DFT results

Crystal  Case  Functional  Remark  Result
amorphous mixed oxide of indium, gallium and zinc in the atomic proportions 2:1:1  Zn atom (bonded to 4 O at 1.94 to 2.07 Å), pristine structure from quench run 4  r²SCAN with semicore states  such values missed their lab check; a learned potential made the glass  ⁶⁷Zn quadrupole coupling C_Q (eQV_zz/h) -20.7 MHz
β-phase Si3N4(0001) with mixed surface termination, 6.0 NH2 plus 6.0 NH per nm²  etch step (*N)SiF3 + HF(g) + NH3(g) → *NH + NH3(g) + SiF4(g) (HF breaking the last Si-N back bond, with NH3 as the proton's relay; once the site has reacted with 2 HF; the site also has a dative bond), 1.50 nm² surface cell  transition-state theory on HSE06-D3(BJ)//r²SCAN+rVV10  r2SCAN+rVV10 missed its lab check on barriers; the reference surface relaxed to a lower form  common logarithm of the elementary-step rate constant in s⁻¹ at 25 °C, referenced to the adsorbed state -2.1; common logarithm of the elementary-step rate constant in s⁻¹ at 250 °C, referenced to the adsorbed state 4.0; common logarithm of the elementary-step rate constant in s⁻¹ at 600 °C, referenced to the adsorbed state 7.3
interstitial H in non-crystalline Ga-Zn oxide of metal ratio Ga:Zn = 1:1  site-averaged value  r2SCAN meta-GGA  a learned potential made the glass; not checked against measurements; leaves out levels buried in the valence band, so may be too shallow; some of its traps are shallow in r2SCAN, and may ionise in a larger cell  filled Kohn-Sham defect level relative to the conduction band minimum (charge -1, as a hydroxyl beside two trapped electrons) -0.90 eV
hydroxylated α-Al2O3(0001), with 15.3 bridging OH per nm²  reaction O-H* + Ti(OiPr)4 → O-Ti(OiPr)3* + iPrOH (first ligand exchange), 1.37 nm² cell  r²SCAN+rVV10  this method missed its lab check on barriers  energy barrier measured from the adsorbed state 0.89 eV; saddle-point energy relative to the separated reactants -0.76 eV; E_b,rev referenced to the adsorbed products 1.02 eV; overall energy barrier including desorption (largest rise from any state to a later one) 0.90 eV
clean (0001) facet of Ru  reaction CHO2* + H2 → HCOOH + H* at a full inhibitor layer of HCOOH (bound by HCOOH → CHO2* + ½ H2; 7.6 per nm²), cell footprint 1.57 nm², gas pressure set to 10 Pa  transition-state theory on r²SCAN+rVV10  this method missed its lab check on layers' densities and losses  k_B T² d ln k/dT for the reaction from the adsorbed state at 250 °C 0.87 eV; log10 of the prefactor of the reaction from the adsorbed state in s⁻¹ at 250 °C 12.6; log10 of the rate constant from the adsorbed state in s⁻¹ at 250 °C 4.1; log10 of the rate constant of the reverse reaction in s⁻¹ at 250 °C 12.6; E_a for desorption of the gaseous product (Arrhenius, 250 °C) 0.46 eV; lg(A/s⁻¹), desorption of the gaseous product, T = 250 °C 17.4
gaseous Al2Br6 in the saturated vapor over solid Al2Br6  molecular solid, P21/c, 2 f.u. per primitive cell  rev-vdW-DF2  this method missed its lab check on differences between like compounds; melting and decomposition are ignored; a very soft mode may overstate the entropy and pressure; this functional's sublimation energies depend on the pseudopotentials  mole fraction at T(P_vap = 1 Torr) 1
(OH + H)/AlN(10-10) (one Al-OH bond per top Al, one N-H bond per top N)  surface O atom (bonded to Al, and to Hf of the adsorbate; level with the adsorbate-free surface's top heavy atom) beside the adsorbed product of the step O-H* + HfCl4 → O-HfCl3* + HCl, coverage 1.08 × 10¹⁴ cm⁻²  r²SCAN on r²SCAN+rVV10 geometries  the surface is metastable, as it has a lower form; the product may have lower forms  net Bader charge of the oxygen atom in the ground state -1.39 e; Q_Bader of O (final state, incl. core-hole charge) -0.81 e
silanol-terminated SiO2 (α-cristobalite, (101) face) with 4.9 single ≡Si–OH sites per nm²  Cl atom (bonded to Nb; Cl-Nb 2.36 Å; one of 4 alike) of intact adsorbed NbCl5, coverage 0.61 × 10¹⁴ cm⁻²  r²SCAN ΔSCF on r²SCAN+rVV10 geometries  not checked against measurements  Cl 2p3/2 core-level shift relative to Cl bonded to Nb in gas-phase NbCl5 (heavy-atom neighbor at 2.27 Å) -1.44 eV; initial-state part of the Cl 2p3/2 shift (relative to Cl bonded to Nb in gaseous NbCl5, 2.27 Å from its heavy neighbour) -0.77 eV; final-state (screening) part of the Cl 2p3/2 shift (relative to Cl bonded to Nb in gaseous NbCl5, 2.27 Å from its heavy neighbour) -0.67 eV